DFT results

An ordered monolayer of the sulfonic acid C8H18O3S (R-SO3H → RSO3* + ½ H2, R = octyl) on pristine (0001) facet of Co (1-molecule cell, 3.81 molecules/nm²) was studied in r2SCAN+rVV10 on rev-vdW-DF2 geometries (remark: not checked against measurements; uncertain by about 0.2 μB), where its Δμ_spin of the ferromagnetic slab (coated − uncoated) equals 0.4 μB per molecule.